r2SCAN+rVV10 predicts that rhombohedral ordered HgTe0.75S0.25 (R3m) has a reflectance (450 nm) of 33 %, a reflectance (550 nm) of 37 %, a reflectance (633 nm) of 38 % and a reflectance (650 nm) of 37 %. r2SCAN gives monoclinic Y2ScHf3N6 (C2/m) a reflectance (450 nm) of 3 %, a reflectance (550 nm) of 74 %, a reflectance (633 nm) of 87 % and a reflectance (650 nm) of 88 %. r2SCAN gives rhombohedral YCo2Cu (R3m) a reflectance (450 nm) of 55 %, a reflectance (550 nm) of 54 %, a reflectance (633 nm) of 55 % and a reflectance (650 nm) of 56 %. r2SCAN predicts that monoclinic Ti2Nb6Sn (C2/m) has a reflectance (450 nm) of 54 %, a reflectance (550 nm) of 57 %, a reflectance (633 nm) of 60 % and a reflectance (650 nm) of 61 %. r2SCAN gives Sc3GeSe2 (Immm) a reflectance (450 nm) of 38 %, a reflectance (550 nm) of 38 %, a reflectance (633 nm) of 38 % and a reflectance (650 nm) of 38 %. r2SCAN predicts that trigonal AcNiSbH (P3m1) has a reflectance (450 nm) of 35 %, a reflectance (550 nm) of 30 %, a reflectance (633 nm) of 29 % and a reflectance (650 nm) of 29 %. r2SCAN gives orthorhombic NiSbAs (Pmn2_1) a reflectance (450 nm) of 61 %, a reflectance (550 nm) of 60 %, a reflectance (633 nm) of 60 % and a reflectance (650 nm) of 60 %. r2SCAN gives hexagonal Ti6GeBi2 (P-62m) a reflectance (450 nm) of 45 %, a reflectance (550 nm) of 44 %, a reflectance (633 nm) of 52 % and a reflectance (650 nm) of 54 %.